Calculated properties

The (P_Si + Ge_Si) complex in beta-Si3N4 (P6_3/m) (overall spin moment 0 μB when the defect charge is -1, 1 μB when it is -2, metastable arrangement when it is -2) was studied in DD-r²SCAN (remark: it has rearranged away from the named sites; one charge is never the lowest (negative U); such values missed their lab check), where its E_rel (q = -1, from the q = -2 geometry) equals 1.62 eV, its Huang-Rhys parameter for charge state -1, from the relaxed geometry of charge state -2 equals 36, its ħΩ (charge -1, -1/-2 configuration coordinate) equals 41 meV, its E_rel (q = -2, from the q = -1 geometry) equals 1.25 eV, its Huang-Rhys parameter for charge state -2, from the relaxed geometry of charge state -1 equals 28 and its ħΩ (charge -2, -1/-2 configuration coordinate) equals 40 meV.
An O atom (bonded to 3 Ga; 3.60 Å from the defect) at an O vacancy holding one H (charge +1; as H on metal; the missing O was bonded to 3 Ga; nearest metals Ga at 1.9 Å, Ga at 2.1 Å, Ga at 2.1 Å, Ga at 3.0 Å and Ga at 3.2 Å) in a-Ga2O3 was studied in LAK on r²SCAN geometries (remark: such values missed their lab check; a learned potential made the glass), where its ¹⁷O quadrupolar coupling constant C_Q equals 4.25 MHz.
Within harmonic transition-state theory on rev-vdW-DF2, the reaction Cu(cyclo[CH2CH2CHCHCH2CHCHCH])(hfac)* → Cu(hfac)* + cyclo[CH2CH2CHCHCH2CHCHCH]* on Al/Cu-terminated θ-CuAl2(101) (hfac: hexafluoroacetylacetonate) (remark: this method missed its lab check on barriers; a bond is so stretched that an adsorbate may be little more than its pieces) is found to have a base-10 logarithm of the forward reaction rate constant in s⁻¹ at 200 °C of 9.5, a base-10 logarithm of the forward reaction rate constant in s⁻¹ at 300 °C of 10.1 and a base-10 logarithm of the forward reaction rate constant in s⁻¹ at 400 °C of 10.4.
Within harmonic transition-state theory on r²SCAN+rVV10//rev-vdW-DF2, the decomposition of adsorbed cyclo[C(CH3)CH2CH2CH2CH2] into the adsorbates cyclo[C(CH3)CH2CH2CH2CH] and H on ScSi(010) terminated by Sc and Si (unit cell with c < a < b) (remark: the same calculation in rev-vdW-DF2 missed its lab check on barriers) is found to have a base-10 logarithm of the forward reaction rate constant in s⁻¹ at 200 °C of 5.3, a base-10 logarithm of the forward reaction rate constant in s⁻¹ at 300 °C of 6.7, a base-10 logarithm of the forward reaction rate constant in s⁻¹ at 400 °C of 7.7 and a base-10 logarithm of the per-site reverse rate constant in s⁻¹ at 300 °C and unit coverages of 7.0.
The reaction N-H* + GaCl3 → N-GaCl2* + HCl (first ligand exchange) on (10-10) face of GaN with all outermost Ga singly NH2-terminated and all outermost N singly H-terminated (A_cell = 0.99 nm²) was studied in r²SCAN+rVV10, where its Δμz per cell (z outward, surface after the step minus surface before, any gaseous product removed) equals -0.75 e Å.
the gas-phase ligand exchange Pt(CH3)3Cp + GeH4 → PtH(CH3)2Cp + GeH3CH3 was studied in r²SCAN-D4//ωB97X-D3(BJ) (remark: not checked against measurements; part of the path wasn't followed, so the barrier may be higher), where its enthalpy of the singlet transition state relative to the separated reactants at 298 K equals 123.3 kJ mol⁻¹.
Within r2SCAN, C on P's site next to C on P's site in zinc-blende InP (F-43m) (charge +2, Cs symmetry, local vibrational mode: the highest of 5, mainly a stretch of C-C) is found to have a harmonic isotopic shift Δν of the doubly labelled ¹³C₂ defect relative to the ¹²C₂ defect of -73.2 cm⁻¹.
Within RPBE ΔSCF on r²SCAN+rVV10 geometries, an O atom (bonded to C and Si, and to Mo of the surface; one of 2 alike) of intact adsorbed Si(OEt)4 on Mo(110), with half a layer of O in threefold hollows (2×1) (coverage 0.89 per nm²) (remark: not checked against measurements; at best metastable, as a reacted form is lower) is found to have a core-level O 1s binding-energy shift (relative to O bonded to C and Si in gaseous Si(OEt)4, after adding the adsorbate-free surface's work function) of 0.16 eV.
The reaction AlMe2Cl → AlMeCl* + Me* (dissociative adsorption) on bare Si(100) in the buckled-dimer p(2×2) phase (A_cell = 1.18 nm²) was studied in HSE06-D3(BJ)//r²SCAN+rVV10 (remark: not checked against measurements), where its E_ads before reaction (negative = bound) equals -2.12 eV, its E_rxn of the product vs. separated reactants equals -2.67 eV and its ΔE_rxn relative to the separated reactants, best site found equals -2.93 eV.
A C atom (bonded to 2 H, N and C; C-N 1.50 Å, C-C 1.52 Å; one of 2 alike) of intact adsorbed SiH2(NEt2)2 on a-InGaZnO4 (6.9 OH/nm²) (at a coverage of 0.43/nm²) was studied in PBEsol ΔSCF on r²SCAN+rVV10 geometries (remark: its lab check passed, but had no case like this; one small patch, and a learned potential made the glass; the surface is metastable, as it has a lower form; at best metastable, as a reacted form is lower; a bond of the surface opens), where its C 1s binding energy (referenced to the vacuum level of the adsorbate-free surface, calibrated to one measured line) equals 290.30 eV.
Within ωB97M-V/SMD//B3LYP-D4, the second intermediate species formed as HF splits the tungsten–oxygen bond of WO2(OH)-OWO2OH (a cluster mimicking WO3) in aqueous solution (3 further explicit waters, etchant at 1 mol/L, a path on which the metal first binds the new group; at this point: with the bond whole and a new group other than water on the metal) is found to have a Wiberg bond index of the W–O bond to the leaving group of 0.24, a q_IAO(central W) of 2.10 e, a net atomic charge of the leaving O from IAO population analysis of -0.83 e and a Wiberg bond index (WBI) for the new W-F bond of 0.59.
Within r²SCAN+rVV10, a Mo atom (in F4Mo; bonded to 4 F, and to 2 O of the surface) of reacted MoF6 (split into F4Mo (on Hf and O) and 2 × F (on Hf)) on pristine (001) facet of m-HfO2 (at a coverage of 0.95/nm²) (remark: the surface is metastable, as it has a lower form; other products may be lower) is found to have a shortest Mo–F bond of 1.80 Å, a maximum Mo–F bond length of 2.17 Å, a Mo(adsorbate)-O(surface) bond distance of 1.77 Å and a height relative to the topmost heavy atom of the surface before adsorption of 1.2 Å.